* Au$_3$TaSe$_2$Te$_2$ in Cmm2: DFT-LDA formation energy -0.21 eV per atom
* MoAg$_2$Cu in I4/mmm: DFT (PBEsol) density 10.35 g/cm³, mean distance to the nearest neighbour 2.756 Å, lattice constant a 3.968 Å, lattice constant c 7.649 Å, mean distance from the Ag site to its 12 nearest neighbours 2.772 Å
* NbWIr$_2$ in Pmmm: DFT (PBEsol) volume 15.1 Å³ per atom
* Nb$_3$Rh in Pm$\bar{3}$n, +1.5% biaxial (001) strain at constant perpendicular cell length: PET-MAD-S 1.6 (machine-learned potential) (remark: without LO-TO splitting) highest zone-center phonon frequency 282 cm⁻¹